Computed values

Calculations on a neutral Mg-on-Cr antisite (11-fold site) in MgCr6P4 (P-6m2) (33-atom cell) with GGA-PBEsol yield an average outward displacement of the defect's nearest neighbors of 0.048 angstrom and a displacement d_max of the most displaced host atom of 0.104 angstrom. With r²SCAN, we obtain for a neutral silicon-site vacancy (site 3 of 8) in Sn3GeSi8 (P3m1) (48-atom cell) an average outward displacement of the defect's nearest neighbors of -0.341 angstrom and a displacement d_max of the most displaced host atom of 0.417 angstrom. With r²SCAN, we obtain for a neutral rhodium-site vacancy in cubic spinel CuRh2O4 (28-atom cell) an average outward displacement of the defect's nearest neighbors of 0.175 angstrom and a displacement d_max of the most displaced host atom of 0.229 angstrom. With r²SCAN, we obtain for a neutral strontium-site vacancy in SrAu3Ag2 (P6/mmm) (36-atom cell) an average outward displacement of the defect's nearest neighbors of -0.034 angstrom and a displacement d_max of the most displaced host atom of 0.259 angstrom. Calculations on a neutral Br vacancy (site 8 of 8) in Ca2HfThBr12 (Pmm2) (32-atom cell) with rVV10 yield an average outward displacement of the defect's nearest neighbors of 0.022 angstrom and a displacement d_max of the most displaced host atom of 0.595 angstrom. With r²SCAN, we obtain for a neutral selenium-site vacancy in LaSnSe (I4/mmm) (30-atom cell) an average outward displacement of the defect's nearest neighbors of 0.206 angstrom and a displacement d_max of the most displaced host atom of 0.314 angstrom. With r²SCAN, we obtain for a neutral scandium-site vacancy in ScIrAu2 (P4/mmm) (32-atom cell) an average outward displacement of the defect's nearest neighbors of -0.043 angstrom and a displacement d_max of the most displaced host atom of 0.090 angstrom. With r²SCAN, we obtain for a neutral oxygen-site vacancy (next to 1 Ga and 1 Ge) in Sr3Ga3Ge2TaO14 (P321) (46-atom cell) an average outward displacement of the defect's nearest neighbors of -0.298 angstrom and a displacement d_max of the most displaced host atom of 0.351 angstrom. Calculations on a neutral Ga-on-Al antisite (site 2 of 2) in GaAl3As4 (I-42m) (32-atom cell) with r²SCAN yield an average outward displacement of the defect's nearest neighbors of 0.004 angstrom and a displacement d_max of the most displaced host atom of 0.004 angstrom. Calculations on neutral aluminum on the ruthenium site (next to 4 Al, 4 Nb and 6 Ru) in NbRu4CuAl4 (Amm2) (40-atom cell) with r²SCAN yield an average outward displacement of the defect's nearest neighbors of 0.010 angstrom and a displacement d_max of the most displaced host atom of 0.090 angstrom. Calculations on a neutral Te vacancy (site 3 of 3) in Ag2AlTe3 (Cc) (36-atom cell) with GGA-PBEsol yield an average outward displacement of the defect's nearest neighbors of 0.970 angstrom and a displacement d_max of the most displaced host atom of 1.586 angstrom. Calculations on a neutral Rh vacancy (site 2 of 4) in Rh4Cu2B3 (Amm2) (36-atom cell) with r²SCAN yield an average outward displacement of the defect's nearest neighbors of 0.000 angstrom and a displacement d_max of the most displaced host atom of 0.100 angstrom. With HSE, we obtain for neutral mercury on the cadmium site (site 1 of 2) in ordered Cd0.75Hg0.25Se (Pmc21) (32-atom cell) an average outward displacement of the defect's nearest neighbors of 0.012 angstrom and a displacement d_max of the most displaced host atom of 0.014 angstrom. Calculations on a neutral carbon-site vacancy (site 2 of 2) in TiMoC (R3m) (24-atom cell) with r²SCAN yield an average outward displacement of the defect's nearest neighbors of 0.031 angstrom and a displacement d_max of the most displaced host atom of 0.108 angstrom. With r²SCAN, we obtain for a neutral gallium-site vacancy (site 3 of 3) in Ga3Al5P5As3 (Cm) (32-atom cell) an average outward displacement of the defect's nearest neighbors of -0.110 angstrom and a displacement d_max of the most displaced host atom of 0.230 angstrom. With r²SCAN, we obtain for a neutral Zn vacancy in CaPt2ZnSi (P4/nmm) (30-atom cell) an average outward displacement of the defect's nearest neighbors of 0.007 angstrom and a displacement d_max of the most displaced host atom of 0.061 angstrom.